First-principles data

bare α-Al2O3(0001), ordered monolayer of the phosphonic acid C4H11O3P (R-PO(OH)2 → RPO3H* + H*, R = butyl, H* on a surface anion), 2.56 molecules per nm², 1 per cell; BEEF-vdW on rev-vdW-DF2 geometries (remark: this kind of calculation missed its lab check; such changes were mostly too negative; protons moved, so the layer isn't quite the equation's product; includes a rearrangement of the surface); ΔΦ (vacuum level shift, no band bending): -0.36 eV